{"compound": "MgCu4Sb2", "space_group": "P4_2/mnm", "method": "r2SCAN meta-GGA", "bulk resistivity times mean free path along the axis where the product is largest [×10⁻¹⁶ Ω m²]": 34.5}
{"compound": "Cu3In3Ta2S8", "space_group": "C2", "method": "r2SCAN meta-GGA", "formation energy from the elements [eV per atom]": -0.7}
{"compound": "LaCu2Sb2O4S2", "space_group": "I4/mmm", "method": "r2SCAN+rVV10", "orbital-resolved DOS at E_F for S 3p (eV⁻¹ per S atom)": 0.68}
{"compound": "Li2ZnGeF6", "space_group": "R3", "method": "r2SCAN shifted to the HSE06 gap", "static refractive index n(0)": 1.63, "high-frequency dielectric constant": 2.66, "refractive index at 589 nm": 1.66, "birefringence in the long-wavelength limit": 0.009, "optical birefringence at 589 nm": 0.008, "constringence": 36}